First-principles data

crystal & space group & functional & bulk modulus K [GPa] \\
\hline
Ca4In2O & I41/amd & r²SCAN & 49 \\